DFT results

a collision-limit estimate on PBE0-D3(BJ) predicts that the gas-phase reaction ZrF2Cl2 → ZrFCl2 + F (remark: not checked against measurements) has a log10 of the upper limit to the high-pressure-limit rate constant (s⁻¹) at 200 °C of -51.6, a log10 of the upper limit to the high-pressure-limit rate constant (s⁻¹) at 300 °C of -39.6 and a log10 of the upper limit to the high-pressure-limit rate constant (s⁻¹) at 400 °C of -31.2.
a collision-limit estimate on ωB97M(2)//PBE0-D3(BJ) gives the gas-phase reaction P(CF3)Cl2 → PCl2 + CF3 (remark: not checked against measurements) a log10 of the upper limit to the high-pressure-limit rate constant (s⁻¹) at 200 °C of -10.6, a log10 of the upper limit to the high-pressure-limit rate constant (s⁻¹) at 300 °C of -5.4 and a log10 of the upper limit to the high-pressure-limit rate constant (s⁻¹) at 400 °C of -1.8.
a collision-limit estimate on ωB97M-V//PBE0-D3(BJ) gives the gas-phase reaction ScCp2Et → ScCp2 + Et (remark: not checked against measurements) a log10 of the upper limit to the high-pressure-limit rate constant (s⁻¹) at 200 °C of -6.5, a log10 of the upper limit to the high-pressure-limit rate constant (s⁻¹) at 300 °C of -1.9 and a log10 of the upper limit to the high-pressure-limit rate constant (s⁻¹) at 400 °C of 1.4.
a collision-limit estimate on ωB97M-V//PBE0-D3(BJ) gives the gas-phase reaction In(MeCp) → In + MeCp (remark: not checked against measurements; spin-orbit coupling is treated only roughly) a log10 of the upper limit to the high-pressure-limit rate constant (s⁻¹) at 200 °C of -15.6, a log10 of the upper limit to the high-pressure-limit rate constant (s⁻¹) at 300 °C of -10.0 and a log10 of the upper limit to the high-pressure-limit rate constant (s⁻¹) at 400 °C of -6.0.
a collision-limit estimate on ωB97M-V//PBE0-D3(BJ) gives the gas-phase reaction GeMe3(dmae) → GeMe3 + dmae (dmae: 2-dimethylaminoethoxo) (remark: not checked against measurements) a log10 of the upper limit to the high-pressure-limit rate constant (s⁻¹) at 200 °C of -22.7, a log10 of the upper limit to the high-pressure-limit rate constant (s⁻¹) at 300 °C of -15.2 and a log10 of the upper limit to the high-pressure-limit rate constant (s⁻¹) at 400 °C of -9.9.
a collision-limit estimate on CCSD(T)//PBE0-D3(BJ) predicts that the gas-phase reaction AsEtCl2 → AsCl2 + Et (remark: not checked against measurements) has a log10 of the upper limit to the high-pressure-limit rate constant (s⁻¹) at 200 °C of -8.5, a log10 of the upper limit to the high-pressure-limit rate constant (s⁻¹) at 300 °C of -3.6 and a log10 of the upper limit to the high-pressure-limit rate constant (s⁻¹) at 400 °C of -0.2.
a collision-limit estimate on r2SCAN-D4//PBE0-D3(BJ) gives the gas-phase reaction MoO2Cl2 → MoO2Cl + Cl (remark: not checked against measurements) a log10 of the upper limit to the high-pressure-limit rate constant (s⁻¹) at 200 °C of -29.7, a log10 of the upper limit to the high-pressure-limit rate constant (s⁻¹) at 300 °C of -21.5 and a log10 of the upper limit to the high-pressure-limit rate constant (s⁻¹) at 400 °C of -15.7.
a collision-limit estimate on ωB97M(2)//PBE0-D3(BJ) gives the gas-phase reaction Mo(CO)5(N2) → Mo(CO)4(N2) + CO (remark: not checked against measurements) a log10 of the upper limit to the high-pressure-limit rate constant (s⁻¹) at 200 °C of 0.7, a log10 of the upper limit to the high-pressure-limit rate constant (s⁻¹) at 300 °C of 3.8 and a log10 of the upper limit to the high-pressure-limit rate constant (s⁻¹) at 400 °C of 6.0.
a collision-limit estimate on CCSD(T)//PBE0-D3(BJ) gives the gas-phase reaction SiCl3(OtBu) → SiCl2(OtBu) + Cl (remark: not checked against measurements) a log10 of the upper limit to the high-pressure-limit rate constant (s⁻¹) at 200 °C of -33.9, a log10 of the upper limit to the high-pressure-limit rate constant (s⁻¹) at 300 °C of -25.0 and a log10 of the upper limit to the high-pressure-limit rate constant (s⁻¹) at 400 °C of -18.7.
a collision-limit estimate on ωB97M-V//PBE0-D3(BJ) gives the gas-phase reaction SbMe2(SMe) → SbMe2 + SMe (remark: not checked against measurements) a log10 of the upper limit to the high-pressure-limit rate constant (s⁻¹) at 200 °C of -9.2, a log10 of the upper limit to the high-pressure-limit rate constant (s⁻¹) at 300 °C of -4.4 and a log10 of the upper limit to the high-pressure-limit rate constant (s⁻¹) at 400 °C of -1.1.
a collision-limit estimate on CCSD(T)//PBE0-D3(BJ) predicts that the gas-phase reaction GaMe3(SMe2) → GaMe3 + Me2S (remark: not checked against measurements; at the collision or kT/h limit) has a log10 of the upper limit to the high-pressure-limit rate constant (s⁻¹) at 400 °C of 13.1.
a collision-limit estimate on ωB97M(2)//PBE0-D3(BJ) predicts that the gas-phase reaction [ZnCl(NEt2)]2 → 2 ZnCl(NEt2) (remark: not checked against measurements) has a log10 of the upper limit to the high-pressure-limit rate constant (s⁻¹) at 200 °C of 0.6, a log10 of the upper limit to the high-pressure-limit rate constant (s⁻¹) at 300 °C of 4.0 and a log10 of the upper limit to the high-pressure-limit rate constant (s⁻¹) at 400 °C of 6.3.
a collision-limit estimate on PBE0-D3(BJ) predicts that the gas-phase reaction Sn(CF3)4 → Sn(CF3)3 + CF3 (remark: not checked against measurements) has a log10 of the upper limit to the high-pressure-limit rate constant (s⁻¹) at 200 °C of -6.3, a log10 of the upper limit to the high-pressure-limit rate constant (s⁻¹) at 300 °C of -1.7 and a log10 of the upper limit to the high-pressure-limit rate constant (s⁻¹) at 400 °C of 1.5.
a collision-limit estimate on ωB97M(2)//PBE0-D3(BJ) gives the gas-phase reaction Y(tfac)3 → Y(tfac)2 + tfac (tfac: trifluoroacetylacetonato) (remark: not checked against measurements; the functionals disagree widely) a log10 of the upper limit to the high-pressure-limit rate constant (s⁻¹) at 200 °C of -36.8, a log10 of the upper limit to the high-pressure-limit rate constant (s⁻¹) at 300 °C of -26.7 and a log10 of the upper limit to the high-pressure-limit rate constant (s⁻¹) at 400 °C of -19.6.
a collision-limit estimate on CCSD(T)//PBE0-D3(BJ) gives the gas-phase reaction MoF → Mo + F (remark: not checked against measurements) a log10 of the upper limit to the high-pressure-limit rate constant (s⁻¹) at 200 °C of -35.8, a log10 of the upper limit to the high-pressure-limit rate constant (s⁻¹) at 300 °C of -27.0 and a log10 of the upper limit to the high-pressure-limit rate constant (s⁻¹) at 400 °C of -20.8.
a collision-limit estimate on ωB97M-V//PBE0-D3(BJ) predicts that the gas-phase reaction GaCl2(StBu) → GaCl2 + StBu (remark: not checked against measurements) has a log10 of the upper limit to the high-pressure-limit rate constant (s⁻¹) at 200 °C of -16.0, a log10 of the upper limit to the high-pressure-limit rate constant (s⁻¹) at 300 °C of -9.8 and a log10 of the upper limit to the high-pressure-limit rate constant (s⁻¹) at 400 °C of -5.4.
a collision-limit estimate on CCSD(T)//PBE0-D3(BJ) gives the gas-phase reaction TiCl2(NH2)2 → TiCl2(NH2) + NH2 (remark: not checked against measurements) a log10 of the upper limit to the high-pressure-limit rate constant (s⁻¹) at 200 °C of -19.6, a log10 of the upper limit to the high-pressure-limit rate constant (s⁻¹) at 300 °C of -13.1 and a log10 of the upper limit to the high-pressure-limit rate constant (s⁻¹) at 400 °C of -8.5.
a collision-limit estimate on ωB97M-V//PBE0-D3(BJ) predicts that the gas-phase reaction GaMe2(NMe2) → GaMe(NMe2) + Me (remark: not checked against measurements) has a log10 of the upper limit to the high-pressure-limit rate constant (s⁻¹) at 200 °C of -17.2, a log10 of the upper limit to the high-pressure-limit rate constant (s⁻¹) at 300 °C of -11.0 and a log10 of the upper limit to the high-pressure-limit rate constant (s⁻¹) at 400 °C of -6.6.
a collision-limit estimate on r2SCAN-D4//PBE0-D3(BJ) gives the gas-phase reaction Si(NHEt)(OMe)3 → Si(OMe)3 + NHEt (remark: not checked against measurements) a log10 of the upper limit to the high-pressure-limit rate constant (s⁻¹) at 200 °C of -26.4, a log10 of the upper limit to the high-pressure-limit rate constant (s⁻¹) at 300 °C of -18.3 and a log10 of the upper limit to the high-pressure-limit rate constant (s⁻¹) at 400 °C of -12.6.
a collision-limit estimate on r2SCAN-D4//PBE0-D3(BJ) gives the gas-phase reaction [AlH2(vinyl)]2 → 2 AlH2(vinyl) (remark: not checked against measurements) a log10 of the upper limit to the high-pressure-limit rate constant (s⁻¹) at 200 °C of 3.0, a log10 of the upper limit to the high-pressure-limit rate constant (s⁻¹) at 300 °C of 5.9 and a log10 of the upper limit to the high-pressure-limit rate constant (s⁻¹) at 400 °C of 7.9.
a collision-limit estimate on CCSD(T)//PBE0-D3(BJ) gives the gas-phase reaction [AlCl2(NEt2)]2 → 2 AlCl2(NEt2) (remark: not checked against measurements) a log10 of the upper limit to the high-pressure-limit rate constant (s⁻¹) at 200 °C of -8.7, a log10 of the upper limit to the high-pressure-limit rate constant (s⁻¹) at 300 °C of -3.6 and a log10 of the upper limit to the high-pressure-limit rate constant (s⁻¹) at 400 °C of 0.0.
a collision-limit estimate on PBE0-D3(BJ) gives the gas-phase reaction WCl5 → WCl4 + Cl (remark: not checked against measurements; spin-orbit coupling is treated only roughly) a log10 of the upper limit to the high-pressure-limit rate constant (s⁻¹) at 200 °C of -12.7, a log10 of the upper limit to the high-pressure-limit rate constant (s⁻¹) at 300 °C of -7.6 and a log10 of the upper limit to the high-pressure-limit rate constant (s⁻¹) at 400 °C of -4.0.
a collision-limit estimate on ωB97M(2)//PBE0-D3(BJ) gives the gas-phase reaction InCl2(OPh) → InCl2 + OPh (remark: not checked against measurements) a log10 of the upper limit to the high-pressure-limit rate constant (s⁻¹) at 200 °C of -6.1, a log10 of the upper limit to the high-pressure-limit rate constant (s⁻¹) at 300 °C of -1.7 and a log10 of the upper limit to the high-pressure-limit rate constant (s⁻¹) at 400 °C of 1.4.
a collision-limit estimate on PBE0-D3(BJ) predicts that the gas-phase reaction GaH2(NH2) → GaH(NH2) + H (remark: not checked against measurements) has a log10 of the upper limit to the high-pressure-limit rate constant (s⁻¹) at 200 °C of -19.3, a log10 of the upper limit to the high-pressure-limit rate constant (s⁻¹) at 300 °C of -12.9 and a log10 of the upper limit to the high-pressure-limit rate constant (s⁻¹) at 400 °C of -8.4.